Calculated properties

Formula  Space group  System  Theory  Remark  Result
VAu8  I4/mmm  (110) surface plane, 6.2 Å slab  r2SCAN  not the ground state; doubtful  near-EF spin polarization -2.93 %
Ni3Au4  I4/mmm  substitutional Ga on the Au site (GaAu) (13-fold site), 1 out of 20  r2SCAN  doubtful  near-EF spin polarization -7.75 %
FePt5  P4/mmm  (110) surface plane, 7.7 Å slab  r2SCAN  -  near-EF spin polarization -13.02 %; maximum site-projected spin moment 3.424 μB
VSnS2Se2  Pm  2D form, 2 layers thick  r2SCAN  doubtful  near-EF spin polarization 64.16 %
GdSnO  P4/nmm  neutral Gd vacancy (VGd), supercell size: 24 atoms  r2SCAN  -  near-EF spin polarization -2.80 %; cell spin magnetic moment 48.3 μB; maximum site-projected spin moment 6.748 μB
Ba4Fe3PbO12  Im-3m  -  N12  doubtful  near-EF spin polarization -48.82 %
Ti2CrIr  P4/mmm  Ag substituting for Ir, 1 in 8  r2SCAN  -  near-EF spin polarization -57.95 %; maximum site-projected spin moment 1.834 μB
Ta2WVS8  P-6m2  substitutional P on the S site (P_S) (site 4 of 4), 1 out of 24  r2SCAN+D3(BJ)  doubtful  near-EF spin polarization -4.39 %; cell spin magnetic moment 3.787 μB
Mn2AsSb  P-6m2  (11-20) surface plane, 3.7 Å slab  HSE06  doubtful  near-EF spin polarization 100 %
CaPdMnGe2  I-4m2  (100) surface, 4.1 Å film  r2SCAN  doubtful  near-EF spin polarization -8.91 %
half-Heusler ErAuPb  -  substitutional Al on the Pb site (AlPb), 1 out of 8  PBEsol  -  near-EF spin polarization -77.54 %; cell spin magnetic moment 21.32 μB; maximum site-projected spin moment 2.565 μB
Co2PtNi8  C2/m  -  HISS  doubtful: the cells may be in different spin or electronic states, so their differences needn't come from the stated change  near-EF spin polarization -25.13 %; maximum site-projected spin moment 2.264 μB
MgZr3Co2  P4/mmm  (110) surface, 6.5 Å film  r2SCAN  -  near-EF spin polarization 0.02 %; maximum site-projected spin moment 1.113 μB
MnPd2In  Fm-3m  (110) surface, 4.5 Å film  HSE06  -  near-EF spin polarization -15.46 %; maximum site-projected spin moment 4.566 μB
NiAs-type AlAs  -  substitutional Mn on the Al site (MnAl), 1 out of 18  r2SCAN  -  near-EF spin polarization 20.36 %; cell spin magnetic moment 3.587 μB; maximum site-projected spin moment 3.846 μB
PdNiAu6  I4/mmm  (100) surface plane, 4.0 Å slab  PBEsol  doubtful  near-EF spin polarization -66.09 %